tetragonal CoGaO<sub>6</sub>Te (P4<sub>2</sub>nm) | r2SCAN+U | electrons per atom (filled shells, Te 5s): 0.7 | band centre from the valence band top (filled shells, Te 5s): -10.15 eV | electrons per atom (filled shells, Te 5p): 1.3 | band centre from the valence band top (filled shells, Te 5p): -5.95 eV | electrons per atom (filled shells, O 2p): 5.0 | band centre from the valence band top (filled shells, O 2p): -3.15 eV
Sr2Rh3AgBi4 (P-4m2) | r2SCAN+rVV10 | electrons per atom (filled shells, Rh 4d): 8.6 | band centre from the Fermi level (filled shells, Rh 4d): -2.05 eV | electrons per atom (filled shells, Ag 4d): 9.8 | band centre from the Fermi level (filled shells, Ag 4d): -5.35 eV | electrons per atom (filled shells, Bi 6s): 1.7 | band centre from the Fermi level (filled shells, Bi 6s): -11.38 eV
Cs6BaI8 (R-3) | r2SCAN+rVV10 | electrons per atom (filled shells, Cs 5p): 6.0 | band centre from the valence band top (filled shells, Cs 5p): -7.14 eV | electrons per atom (filled shells, Ba 5p): 6.0 | band centre from the valence band top (filled shells, Ba 5p): -12.03 eV | electrons per atom (filled shells, I 5p): 5.8 | band centre from the valence band top (filled shells, I 5p): -0.67 eV
rhombohedral B<sub>4</sub>O<sub>12</sub>Sc<sub>3</sub>Sr (R32) | r²SCAN | electrons per atom (filled shells, Sc 3d): 1.1 | band centre from the Fermi level (filled shells, Sc 3d): -3.08 eV | electrons per atom (filled shells, B 2p): 1.0 | band centre from the Fermi level (filled shells, B 2p): -4.24 eV | electrons per atom (filled shells, O 2p): 4.9 | band centre from the Fermi level (filled shells, O 2p): -2.59 eV
triclinic Ca<sub>4</sub>K<sub>2</sub>O<sub>16</sub>Si<sub>4</sub>U (P-1) | r²SCAN | electrons per atom (filled shells, Si 3p): 0.9 | band centre from the valence band top (filled shells, Si 3p): -3.76 eV | electrons per atom (filled shells, O 2p): 5.1 | band centre from the valence band top (filled shells, O 2p): -2.24 eV
triclinic CaI<sub>4</sub> (P-1) | r2SCAN+rVV10 | electrons per atom (filled shells, I 5p): 5.3 | band centre from the valence band top (filled shells, I 5p): -1.77 eV
monoclinic GeSi<sub>3</sub>Ti<sub>4</sub> (P2<sub>1</sub>/m) | r²SCAN | electrons per atom (filled shells, Ti 3d): 3.1 | band centre from the Fermi level (filled shells, Ti 3d): -1.99 eV | electrons per atom (filled shells, Ge 4s): 1.3 | band centre from the Fermi level (filled shells, Ge 4s): -9.73 eV | electrons per atom (filled shells, Ge 4p): 3.0 | band centre from the Fermi level (filled shells, Ge 4p): -4.01 eV
tetragonal AcLaSn<sub>6</sub> (P4/mmm) | r²SCAN | electrons per atom (filled shells, La 5d): 2.3 | band centre from the Fermi level (filled shells, La 5d): -2.87 eV | electrons per atom (filled shells, La 4f): 0.2 | band centre from the Fermi level (filled shells, La 4f): -1.16 eV | electrons per atom (filled shells, Ac 6d): 2.5 | band centre from the Fermi level (filled shells, Ac 6d): -3.30 eV
Ba2MnAlS5 (Cmc21) | r2SCAN+rVV10 | electrons per atom (filled shells, Ba 5p): 6.0 | band centre from the valence band top (filled shells, Ba 5p): -12.40 eV | electrons per atom (filled shells, Mn 3d): 5.3 | band centre from the valence band top (filled shells, Mn 3d): -3.34 eV | electrons per atom (filled shells, Al 3p): 1.7 | electrons per atom (filled shells, S 3p): 5.1
tetragonal La<sub>3</sub>Zn<sub>22</sub> (I4<sub>1</sub>/amd) | r²SCAN | electrons per atom (filled shells, La 5d): 3.3 | band centre from the Fermi level (filled shells, La 5d): -2.04 eV | electrons per atom (filled shells, La 4f): 0.2 | band centre from the Fermi level (filled shells, La 4f): -1.53 eV | electrons per atom (filled shells, Zn 3d): 10 | band centre from the Fermi level (filled shells, Zn 3d): -7.58 eV
monoclinic Ir<sub>3</sub>La<sub>6</sub>Ni (P2<sub>1</sub>/m) | r²SCAN | electrons per atom (filled shells, La 5d): 2.1 | band centre from the Fermi level (filled shells, La 5d): -2.25 eV | electrons per atom (filled shells, La 4f): 0.2 | band centre from the Fermi level (filled shells, La 4f): -2.16 eV | electrons per atom (filled shells, Ir 5d): 8.0 | band centre from the Fermi level (filled shells, Ir 5d): -2.71 eV
tetragonal Br<sub>5</sub>Cl<sub>2</sub>Hg<sub>2</sub>Rb<sub>3</sub> (I4/mmm) | r2SCAN+rVV10 | electrons per atom (filled shells, Cl 3p): 5.7 | band centre from the valence band top (filled shells, Cl 3p): -1.90 eV